| Crystal | Symmetry | Theory | Result | observed |
|---|---|---|---|---|
| Cd2ZnTe3 | P3m1 | LDA | isotropic shear modulus μ (Hill approximation) 17.64 GPa; E_VRH 47.09 GPa; stiffness matrix element C11 73.79 GPa; stiffness matrix element C12 34.64 GPa; stiffness matrix element C13 32.15 GPa | - |
| NiPtSi | No. 194 | PET-OMat-S (machine-learned potential) | isotropic shear modulus μ (Hill approximation) 48.47 GPa; E_VRH 134.6 GPa; stiffness matrix element C11 302.4 GPa; stiffness matrix element C12 197.5 GPa; stiffness matrix element C13 184.6 GPa; stiffness matrix element C33 187.5 GPa | - |
| Co2YKO6 | No. 123 | MACE-MPA-0 (machine-learned potential) | isotropic shear modulus μ (Hill approximation) 58.08 GPa; E_VRH 153.4 GPa; stiffness matrix element C11 195.3 GPa; stiffness matrix element C12 79.10 GPa; stiffness matrix element C13 125.8 GPa; stiffness matrix element C33 283.7 GPa | - |
| fcc Ti | - | EAM (force field) | isotropic shear modulus μ (Hill approximation) 34.03 GPa; E_VRH 91.54 GPa; stiffness matrix element C11 119.9 GPa; stiffness matrix element C12 87.83 GPa; stiffness matrix element C44 55.99 GPa; Voigt-Reuss-Hill Poisson ratio ν_VRH 0.345 | Ti (P63/mmc): shear modulus = 43.8 GPa (293 K, isotropic aggregate), Young's modulus = 103 GPa (298 K, wire); Ti (hcp, P63/mmc): Poisson's ratio = 0.34 |
| AlGaIn2Sb4 | No. 156 | PET-MAD-S 1.6 (machine-learned potential) | isotropic shear modulus μ (Hill approximation) 23.98 GPa; E_VRH 61.29 GPa; stiffness matrix element C11 80.55 GPa; stiffness matrix element C12 31.48 GPa; stiffness matrix element C13 23.62 GPa; stiffness matrix element C33 95.79 GPa | - |
| CdCuAg | No. 74 | MACE-MPA-0 (machine-learned potential) | isotropic shear modulus μ (Hill approximation) 25.32 GPa; E_VRH 68.47 GPa | - |
| GaAlSb2 | Cm | PET-MAD-S 1.6 (machine-learned potential) | isotropic shear modulus μ (Hill approximation) 29.13 GPa; E_VRH 73.29 GPa; Voigt-Reuss-Hill Poisson ratio ν_VRH 0.258; HV (empirical estimate) 4.399 GPa; vL (polycrystal) 4.299 km s⁻¹; aggregate shear-wave velocity VS 2.455 km s⁻¹ | Al0.5Ga0.5Sb (alloy, F-43m): Knoop hardness = 335 kgf/mm² (polycrystal) |
| Ga3PAs2 | P3m1 | PBE | isotropic shear modulus μ (Hill approximation) 44.01 GPa; E_VRH 108.1 GPa; stiffness matrix element C11 131.7 GPa; stiffness matrix element C12 37.07 GPa; stiffness matrix element C13 29.13 GPa | - |